## monoclinic Mg₅ZnO₆ (space group P2/m), shear strain of +2.25% between the [001] and [100] directions
PBE results
lowest optical phonon frequency at Γ (imaginary shown as negative): 143.8 cm-1
one-third of the trace of the high-frequency dielectric tensor: 3.454
n∞ (orientational average): 1.859

## orthorhombic Ta₂GeC (space group Immm)
PET-OMAD-S (machine-learned potential) results
lowest optical phonon frequency at Γ (imaginary shown as negative): 125.5 cm-1